1. GaAl$_4$BN$_6$ (space group P3), neutral B vacancy defect (VB), 72-site supercell: PBEsol net spin moment of the cell 3 μB, largest spin moment on one atom 0.493 μB
2. chalcopyrite CuAlS2 (space group I-42d), Sn substituting for Cu, 1 in 10: r2SCAN net spin moment of the cell 0.931 μB, largest spin moment on one atom 0.202 μB
3. Sc2TaNbO8 (space group Immm), N substituting for O (next to 2 Sc and 1 Ta), 12.5% N: PBEsol net spin moment of the cell 1 μB, largest spin moment on one atom 0.500 μB
4. Ga$_2$Al$_3$BN$_6$ (space group R3), Fe on the Ga site (FeGa) (site 2 of 2), 1 out of 8: PBEsol+U net spin moment of the cell 5.001 μB, largest spin moment on one atom 4.026 μB
5. Ni, Cr at a substitutional site (CrNi), 1 out of 27: r2SCAN (remark: doubtful) net spin moment of the cell 20.91 μB
6. La$_2$O$_3$ (space group R$\bar{3}$c), N on the O site (NO), 1 out of 18: r²SCAN+D4 net spin moment of the cell 1 μB, largest spin moment on one atom 0.763 μB
7. MgCdZn$_2$Te$_4$ (space group Pm), As on the Te site (AsTe) (next to 1 Cd, 2 Mg and 1 Zn), x_As = 6.25%: optPBE-vdW (remark: doubtful) net spin moment of the cell 0.497 μB, largest spin moment on one atom 0.079 μB
8. PbCd3S4 (space group Cm), N substituting for S (next to 3 Cd), 1 in 16: r²SCAN+rVV10 net spin moment of the cell 1 μB, largest spin moment on one atom 0.543 μB